formula  space group  case  theory  remark  median mean free path of heat-carrying phonons [nm]  thermal-conductivity-weighted median phonon group velocity [km/s]  median phonon lifetime (heat-carrying modes) [ps]
Ca2YW2O8(AsO4)  #88  at 300 kelvin  DFT (r2SCAN)  -  11  2.3  4.7
Cu2ZnSiTe2S2  #42  at 300 kelvin  DFT (r2SCAN)  -  90  2.2  36
Na2PtC2  #164  at 600 kelvin  DFT (r2SCAN)  -  17  5.7  2.4
aeschynite-type YCrWO6  -  at 300 kelvin  r2SCAN+U  -  66  3.3  18
Zn2GaO2N  #36  at 300 kelvin  DFT (r2SCAN)  -  200  3.0  61
AlRhF6  R-3  at 300 K  DFT (r2SCAN)  -  47  3.9  11
Mg2FeTeO6  #1  at 300 kelvin  r2SCAN+U  -  39  3.6  9.3
ScTaO4  #30  at 300 kelvin  DFT (r2SCAN)  -  58  3.0  15
Cs2CoFeS4  #70  at 300 kelvin  r2SCAN+rVV10  These force constants put the top of the spectrum at 387 cm⁻¹, where frozen waves give 444, so the fit is doubtful  7.5  1.9  4.8
In(SeO3)F  P-1  at 300 K  DFT (r2SCAN)  -  15  2.2  6.0
InAlSb2  #160  at 300 kelvin  r2SCAN+rVV10  -  120  2.0  76
TaVO4  #14  at 300 kelvin  r2SCAN+U  -  23  3.2  6.5
InAlAs2  #160  at 600 kelvin  r2SCAN+rVV10  -  65  2.3  29
Ca3Al2N4  C2/c  at 600 K  DFT (r2SCAN)  -  12  4.4  2.4
BaY2Ge3O10  P21/m  at 300 K  DFT (r2SCAN)  -  25  2.4  10
Dy3CuSiS7  P63  at 600 K  DFT (r2SCAN)  -  24  2.4  7.4
ScGeMoO6  #102  at 600 kelvin  r2SCAN+U  -  14  4.1  2.9
Rb2SiAs2  Ibam  at 300 K  r2SCAN+rVV10  -  18  2.1  7.8
AgRhGeS4  #74  at 300 kelvin  DFT (r2SCAN)  -  75  2.5  27
Cu2HgO4  I41/a  at 300 K  DFT (r2SCAN)  -  40  2.2  16
NiAs-type MgSe  P63/mmc  at 300 K  DFT (r2SCAN)  -  11  2.8  4.0
In7GaO12  #15  at 300 kelvin  DFT (r2SCAN)  -  95  3.0  25
CrTi2S6  C2/m  at 300 K  r2SCAN+rVV10  -  52  3.5  13
SrCa5O6  #12  at 600 kelvin  DFT (r2SCAN)  -  21  4.1  4.4
Ca6Bi2AsP  P21/c  at 300 K  r2SCAN+rVV10  -  6.5  1.7  5.2
MgZnS2  #156  at 600 kelvin  DFT (r2SCAN)  -  53  2.7  17
Bi2NiAlO6  #146  at 300 kelvin  r2SCAN+U  -  58  2.5  21
ScGa3N4  Cm  at 600 K  DFT (r2SCAN)  -  60  3.5  16
wadeite-type Rb2TiSi3O9  -  at 600 kelvin  DFT (r2SCAN)  -  2.0  2.7  1.5
CaZnP  #12  at 300 kelvin  DFT (r2SCAN)  -  33  2.8  11
La2Se3  #62  at 600 kelvin  r2SCAN+rVV10  -  7.5  1.9  3.8
VTe  #129  at 600 kelvin  r2SCAN+rVV10  -  19  1.7  10